Within r2SCAN + transition-state theory with r2SCAN vibrations, ZrSi [Cmcm] (stoichiometric crystal) (remark: this method missed its lab check on diffusion in compounds; a lower path may exist) is found to have a local Arrhenius slope at 300 °C, as an activation energy, of the net-transport (not tracer) diffusivity of Zr in the a direction of 5.62 eV, a log10 D_Zr (cm²/s) at 100 °C, ∥ a, net transport, not tracer of -76.0, a log10 D_Zr (cm²/s) at 300 °C, ∥ a, net transport, not tracer of -49.6, a log10 D_Zr (cm²/s) at 400 °C, ∥ a, net transport, not tracer of -42.2, a pre-exponential factor of the net-transport (not tracer) diffusion coefficient of Zr along a of 0.7 cm²/s and an a-axis diffusion activation volume of Zr for net transport, not tracer diffusion of 1.22 atomic volumes.
Within r2SCAN + transition-state theory with r2SCAN vibrations, Al3Zr [Pm-3m] (0.2 at% Zr above stoichiometry) (remark: this method missed its lab check on diffusion in compounds; a lower path may exist) is found to have a local Arrhenius slope at 300 °C, as an activation energy, of the net-transport (not tracer) diffusivity of Zr of 1.44 eV, a log10 D_Zr (cm²/s) at 100 °C, net transport, not tracer of -25.0, a log10 D_Zr (cm²/s) at 300 °C, net transport, not tracer of -18.2, a log10 D_Zr (cm²/s) at 400 °C, net transport, not tracer of -16.3, a D0 of Zr for net transport (not tracer diffusion) of 3e-06 cm²/s and a diffusion activation volume of Zr, net mass transport rather than tracer of 0.74 atomic volumes.
Within r2SCAN + transition-state theory with r2SCAN vibrations, ZrAl [Cmcm] (0.2 at% Al above stoichiometry) (remark: this method missed its lab check on diffusion in compounds; a lower path may exist) is found to have a local Arrhenius slope at 300 °C, as an activation energy, of the net-transport (not tracer) diffusivity of Zr in the a direction of 3.87 eV, a log10 D_Zr (cm²/s) at 100 °C, ∥ a, net transport, not tracer of -55.0, a log10 D_Zr (cm²/s) at 300 °C, ∥ a, net transport, not tracer of -36.9, a log10 D_Zr (cm²/s) at 400 °C, ∥ a, net transport, not tracer of -31.8, a pre-exponential factor of the net-transport (not tracer) diffusion coefficient of Zr along a of 0.001 cm²/s and an a-axis diffusion activation volume of Zr for net transport, not tracer diffusion of 0.98 atomic volumes.
Zr4Al3 [P6/mmm] (0.2 at% Zr above stoichiometry) was studied in PBEsol + transition-state theory with r2SCAN vibrations (remark: the same calculation in r2SCAN missed its lab check on diffusion in compounds; leaves out a mechanism that could be faster; a lower path may exist), where its Arrhenius activation energy of the basal-plane mass-transport diffusion coefficient of Zr (not the tracer coefficient) at 300 °C equals 2.34 eV, its base-10 logarithm of the in-plane (basal) diffusion coefficient of Zr for net transport rather than tracer motion, in cm²/s, at 100 °C equals -37.6, its base-10 logarithm of the in-plane (basal) diffusion coefficient of Zr for net transport rather than tracer motion, in cm²/s, at 300 °C equals -26.6 and its base-10 logarithm of the in-plane (basal) diffusion coefficient of Zr for net transport rather than tracer motion, in cm²/s, at 400 °C equals -23.6.
Zr2Si [I4/mcm] (0.2 at.% excess Si) was studied in PBEsol + transition-state theory with r2SCAN vibrations (remark: the same calculation in r2SCAN missed its lab check on diffusion in compounds; a lower path may exist), where its Arrhenius activation energy of the basal-plane mass-transport diffusion coefficient of Zr (not the tracer coefficient) at 300 °C equals 4.70 eV, its base-10 logarithm of the in-plane (basal) diffusion coefficient of Zr for net transport rather than tracer motion, in cm²/s, at 100 °C equals -64.6, its base-10 logarithm of the in-plane (basal) diffusion coefficient of Zr for net transport rather than tracer motion, in cm²/s, at 300 °C equals -42.5 and its base-10 logarithm of the in-plane (basal) diffusion coefficient of Zr for net transport rather than tracer motion, in cm²/s, at 400 °C equals -36.4.
Within r2SCAN + transition-state theory with r2SCAN vibrations, Zr3Al [Pm-3m] (0.2 at.% excess Zr) (remark: this method missed its lab check on diffusion in compounds; leaves out a mechanism that could be faster; a lower path may exist) is found to have a local Arrhenius slope at 300 °C, as an activation energy, of the net-transport (not tracer) diffusivity of Zr of 3.42 eV, a log10 D_Zr (cm²/s) at 100 °C, net transport, not tracer of -45.9, a log10 D_Zr (cm²/s) at 300 °C, net transport, not tracer of -29.8, a log10 D_Zr (cm²/s) at 400 °C, net transport, not tracer of -25.3, a D0 of Zr for net transport (not tracer diffusion) of 2 cm²/s and a diffusion activation volume of Zr, net mass transport rather than tracer of 0.69 atomic volumes.
Within RPBE + transition-state theory with r2SCAN vibrations, ZrSi2 [Cmcm] (0.2 at% Si above stoichiometry) (remark: the same calculation in r2SCAN missed its lab check on diffusion in compounds; a lower path may exist) is found to have a diffusion activation energy Q of Zr in the c direction at 300 °C (net atomic transport, not tracer) of 3.81 eV, a log10 D_Zr (cm²/s) at 100 °C, ∥ c, net transport, not tracer of -52.2, a log10 D_Zr (cm²/s) at 300 °C, ∥ c, net transport, not tracer of -34.2 and a log10 D_Zr (cm²/s) at 400 °C, ∥ c, net transport, not tracer of -29.3.